DFT results

Task: estimate the r2SCAN meta-GGA result for CaNiSn (space group Pnma).
Answer: net magnetic moment μ 0.00 μ_B/atom

Task: estimate the r2SCAN meta-GGA result for RbAlW2O8 (space group P-3m1).
Answer: net magnetic moment μ 0.00 μ_B/atom

Q: What does r2SCAN meta-GGA give for Ba2PbO3 (space group C2)?
A: The net magnetic moment μ is 0.00 μ_B/atom.

Q: What does r2SCAN meta-GGA give for Na6Te5 (space group Imm2)?
A: The net magnetic moment μ is 0.00 μ_B/atom.